Simulation summary

formula, space group, method, shear modulus [GPa], Young's modulus [GPa]
V7Gd8O24, "P-1, no. 2", r2SCAN, 79, 205
Th3GeSi4, "Amm2, no. 38", r2SCAN, 57, 142